Computed values

| crystal | space group | method | variation of the optical absorption onset with polarisation [eV] | ε∞ (IPA) | theoretical maximum solar cell efficiency for a film 500 nm thick [%] | absorption coefficient at 589 nm [per μm] |
|---|---|---|---|---|---|---|
| SiTeS | C2/m | r2SCAN+rVV10 with independent particles and HSE06's gap | 0.19 | 5.89 | 11.1 | 0.00 |